crystal	space group	system	theory	remark	result
H_i in a-In-Sn-Zn-O (In:Sn:Zn = 4:1:1)	-	realization no. 1 of the 150-atom cell	HSE06	a learned potential made the glass; not checked against measurements; the RPA puts such levels lower in energy	(+1/-1) transition level below the conduction band minimum (most stable site for each charge state, hydride only for charge -1) -1.20 eV; E_CBM − ε(+1/-1), each charge state in its own ground-state site -0.84 eV
reaction Mo(CH2CHCH2)Cp(CO)2* + O* → Mo(CH2CCH2)Cp(CO)2* + OH* on Mo(321)	-	-	harmonic transition-state theory on rev-vdW-DF2	this method missed its lab check on barriers; an adsorbate's ring lies on the surface, and has nearly left its metal; the barrier may be far too high, as the path may not begin at the reactant's lowest pose; only an estimate, as no saddle converged	log10 of the forward rate constant in s⁻¹ at 200 °C, per site at unit coverages -4.6; log10 of the forward rate constant in s⁻¹ at 300 °C, per site at unit coverages -1.3; log10 of the forward rate constant in s⁻¹ at 400 °C, per site at unit coverages 1.0
hydroxylated m-HfO2(-111) surface with terminal OH, bridging OH and H2O coverages of 2.3, 2.3 and 2.3 nm⁻²	-	surface O atom (bonded to H and Hf, and to In of the adsorbate; accepting an H bond from O; 0.3 Å below the adsorbate-free surface's top heavy atom) beside the adsorbed product of the step O-H* + InMe3 → O-InMe2* + CH4, at a coverage of 0.76/nm²	HSE06 ΔSCF on r2SCAN+rVV10 geometries	its lab check passed, but had no case like this; the product may have lower forms	O 1s binding energy (referenced to the vacuum level of the adsorbate-free surface, calibrated to one measured line) 536.37 eV; EB(O 1s) − EB(substrate O 1s) 1.65 eV
amorphous SiO2 with 4.1 OH per nm²	-	etch step (*O)SiF3 + Cl2(g) → *OCl + SiClF3(g) (Cl2 breaking the last Si-O back bond; once the site has reacted with 1 HF), at the Si that starts bonded to F at 1.56, F at 1.57, F at 1.58 and O at 1.59 Å, whose 1.59 Å bond breaks, 1.45 nm² cell	transition-state theory on HSE06-D3(BJ)//r2SCAN+rVV10 with a CCSD(T) cluster correction	r2SCAN+rVV10 missed its lab check on barriers; a lower path may exist; one patch of a glass that a learned potential made; one site of one small amorphous model; the surface is metastable, as it has a lower form	base-10 logarithm of the reaction rate in s⁻¹ per unoccupied site, starting from the gaseous reactant at 1 Torr and 25 °C -60.5; base-10 logarithm of the reaction rate in s⁻¹ per unoccupied site, starting from the gaseous reactant at 1 Torr and 250 °C -33.7; base-10 logarithm of the reaction rate in s⁻¹ per unoccupied site, starting from the gaseous reactant at 1 Torr and 600 °C -19.4; log10 of the elementary-step rate constant in s⁻¹ from the adsorbed state at T = 25 °C -55.4; log10 of the elementary-step rate constant in s⁻¹ from the adsorbed state at T = 250 °C -26.6; log10 of the elementary-step rate constant in s⁻¹ from the adsorbed state at T = 600 °C -11.3
BaTiO3 (perovskite, 8 f.u. cell, 4 La in place of Ba, 4 Al in place of Ti)	-	stress-free SQS, single configuration, sp. gr. Cc, pseudocubic c ≥ b ≥ a	r2SCAN+rVV10	not checked against measurements	length of lattice vector a 3.886 Å; b-axis length 3.886 Å; c-axis lattice constant 3.894 Å; volume per formula unit 58.81 Å^3; mean metal–anion–metal bridging angle between octahedra 175.5 deg
amorphous In-Ga-Zn oxide (In:Ga:Zn = 1:2:1)	-	In atom (bonded to 5 O; 2.00 Å from the defect) at an O vacancy (charge +2; the missing O was bonded to 1 In and 2 Zn; nearest metals Zn at 2.0 Å, In at 2.0 Å, Zn at 2.1 Å, Ga at 3.5 Å and In at 3.7 Å)	LAK on r2SCAN geometries	such values missed their lab check, which had only other elements; a learned potential made the glass; includes a lasting rearrangement of the glass; the sign means little, as η is near 1	¹¹⁵In NQCC (C_Q) -306 MHz
amorphous InGaZnO4 quenched at 3 K/ps	-	O atom (bonded to 1 In, 1 Ga and 1 Zn; 3.85 Å from the defect) at interstitial H (charge -1; as a hydroxyl; nearest metals Zn at 2.5 Å, In at 2.5 Å, Zn at 2.5 Å, In at 2.6 Å and Zn at 2.6 Å)	LAK on r2SCAN geometries	such values missed their lab check; a learned potential made the glass; it may ionize in a larger cell; metals trap two of the electrons, and in HSE06 such forms are almost never as stable as charge +1; includes a lasting rearrangement of the glass	¹⁷O quadrupolar coupling constant C_Q 4.99 MHz
formation of the NbF4(AsH3)⁺/F⁻ ion pair in electron collisions with free NbF5(AsH3) molecules	-	-	CCSD(T)//ωB97X-D3(BJ)	not checked against measurements	0 K thermochemical threshold energy 9.36 eV
tetragonal (P4mm) PbTiO3(001) sandwiched between short-circuited Ir(001) electrodes	-	16 cation planes, TiO2/PbO terminated (bottom/top), fcc Ir electrodes strained to the film, abrupt monodomain model, P pointing away from the top interface	LDA on r2SCAN+rVV10 geometries	not checked against measurements; carriers spilled into the film in r2SCAN+rVV10, so barriers and fields reflect a pinned band edge, not the interface	internal electric field along the film normal (positive along the polarization) -3.3 MV/cm
tetragonal Hf0.5Zr0.5O2:Mg,Nb (P42/nmc, 6.25% Mg and 12.5% Nb relative to all cations)	-	no applied stress, one SQS realization with cell contents Hf13Zr13Nb4Mg2O64	r2SCAN	the same calculation in r2SCAN+rVV10 missed its lab check; the tetragonal cell is distorted, and is tetragonal only on average	energy referenced to the polar Pca21 structure 34.7 meV per formula unit
the product complex of the gas-phase ligand exchange SnCl2 + Al(C2H5)3 → Sn(C2H5)Cl + Al(C2H5)2Cl	-	singlet	ωB97X-D3(BJ)	-	r_Sn–Cl (bond cleaved in the reaction) 2.61 Å; Mayer bond order of the reaction's scissile Sn–Cl bond 0.50; r_Al–C (bond cleaved in the reaction) 3.92 Å; Mayer bond order of the reaction's scissile Al–C bond 0.00; Sn–C distance (bond formed in the reaction) 2.17 Å; tin-carbon bond order from Mayer analysis for the bond that the reaction forms 1.02
substitutional H on an O site in amorphous indium titanium oxide (In/Ti = 5/1)	-	mean over 3 sites with 4 In around the site, Fermi level at the conduction band minimum, against ½O2 and ½H2	HSE06	a learned potential made the glass; not checked against measurements; single trapped electrons weren't searched, and may be lower in hybrids	formation energy in charge state +1 2.87 eV
Si2N2O	Cmc2_1	P_Si–P_Si pair, charge -1, spin 1/2, about C1 symmetry, nucleus: Si with 1 O at 1.62 Å and 3 N at 1.71 to 1.74 Å, 2.63 Å from the atom with the most spin	r2SCAN on HSE06 geometries	this charge is never the stable one; the isotropic part lacks core polarization	²⁹Si a_iso -10.6 MHz; axial spin-dipolar term b of the ²⁹Si A-tensor (A∥ = a_iso + 2b) -1.34 MHz
bare Co(0001)	-	surface Co atom (bonded to 9 Co, and to C of the adsorbate; level with the adsorbate-free surface's top heavy atom; one of 2 alike) beside the adsorbed product of the step ZnEt2 → ZnEt* + Et*, coverage 1.19 per nm²	RPBE ΔSCF on r2SCAN+rVV10 geometries	its lab check passed, but had no case like this; its calibration, in a metal, may not carry over; the product may have lower forms; about the mean of a spin-split line	Co 2p3/2 core-level binding energy (CLBE, Fermi-level reference, aligned to one measured peak) 778.17 eV
pristine (100) face of TiC	-	ordered monolayer of the amine C12H27N (R-NH2 → RNH2*, R = dodecyl), 3.57 molecules/nm², 1 per cell	rev-vdW-DF2	this kind of calculation missed its lab check; such tilts were far too large	polar angle of the tail axis measured from the substrate normal 54 deg
α-Al2O3	R-3c	Cl_O–Ge_Al pair, charge +1, spin 1/2, about C1 symmetry, nucleus: O with 3 Al at 1.83 to 1.97 Å and 1 Ge at 2.01 Å, 2.01 Å from the atom with the most spin	r2SCAN on HSE06 geometries	this charge is never the stable one; in a test radical the isotropic part was over 25% off the all-electron value	isotropic ¹⁷O hyperfine constant A_iso -133 MHz; anisotropic part b of the ¹⁷O hyperfine interaction (A∥ = a_iso + 2b) -22.0 MHz
beta-Ga2O3	-	Ti_Ga, charge 0, spin 1/2, on the Ga site with 6 O at a mean 2.00 Å, about Cs symmetry, nucleus: Ga with 6 O at 1.93 to 2.07 Å, 3.07 Å from the atom with the most spin, mean of 2 alike	HSE06	the sign means little, as η is near 1	⁶⁹Ga quadrupolar coupling constant CQ -7.13 MHz; η_EFG 0.97
rutile GeO2	P4_2/mnm	N_O, μ_tot(q = +4) = 1 μB, μ_tot(q = +3) = 0 μB, q = +3 in a metastable atomic configuration	r2SCAN	it has rearranged away from the named sites; the same atoms are lower as another defect; one charge is never the lowest (negative U); one charge would lose its carrier to a band; such barriers missed their lab check, and real ones can be far lower	hole capture barrier Eb (classical, CCD, initial charge state q = +3) 0.57 eV
adsorbed HCOOH on rutile SnO2(110) after fluorination to 4.7 terminal plus 4.7 bridging F per nm²	-	associative (non-dissociative) adsorption at 0.78 nm⁻²	ωB97M-V//r2SCAN+rVV10	not checked against measurements; depends on the slab's thickness	adsorption energy E_ads (negative = exothermic) -0.68 eV
reaction of MoF6 with CH3CH2OH to form Mo(CH3CH2O)F5 and HF in the gas phase	-	-	r2SCAN-D4//ωB97X-D3(BJ)	the same calculation in ωB97M-V missed its lab check on transition metals' reaction enthalpies	enthalpy of reaction at 298 K -33.0 kJ mol⁻¹
rupture of the Si–N linkage upon HF2⁻ attack on Si(NH2)2(OH)–NHSiH3 (a molecular model of silicon nitride) in aqueous media	-	6 additional explicit H₂O, etchant at 1 mol L⁻¹, associative reaction path	ωB97M-V/C-PCM//B3LYP-D4	this method missed its lab check; probably overstates the barrier, as another protonated group would leave first; a lower path may exist; ωB97M-V's Si-N barriers are far below those from measured etch rates	Gibbs free energy barrier at 25 °C (largest rise from the reactants or any preceding minimum) 76.6 kJ mol⁻¹; log10 of the reaction rate per bond in 1/s from the Eyring equation at 25 °C with 1 M etchant -0.6
initially bare RuAl(110), after adsorbing 12.0 Cl per nm²	-	1.00 nm² cell	r2SCAN+rVV10	a rebuilt layer, which a real surface needn't reach; r2SCAN+rVV10's magnetism here may be an artefact	N_broken (back bonds, per cell) 24
ferroelectric Pca2_1 Hf0.5Zr0.5O2(001) film sandwiched between N-terminated TiN(111) electrodes under short-circuit conditions	-	8 cation planes thick, ordered alloy, rock-salt TiN strained to fit the film, abrupt single-domain model, polarization counted from cubic fluorite, with 1 O removed for each outermost cation at its top interface, polarized toward the top interface, planes counted from the interface that the polarization points away from	r2SCAN+rVV10	not checked against measurements; an electrode reconstructed	avg. cation Bader charge, cation plane no. 7 2.66 e; avg. cation Bader charge, cation plane no. 8 2.41 e
gas-phase reaction Mo(MeCp)(CO)2(NO) + SiH(OSiH3)3 → MoH(CO)2(NO) + Si(OSiH3)3(cyclo[C(CH3)CHCHCHCH])	-	second reactant: a molecular model of a hydride; surface modeled: silica	ωB97M-V//ωB97X-D3(BJ)	-	Eckart tunnelling factor κ at 100 °C for the highest TS 1; Eckart tunnelling factor κ at 200 °C for the highest TS 1; Eckart tunnelling factor κ at 300 °C for the highest TS 1; Eckart tunnelling factor κ at 400 °C for the highest TS 1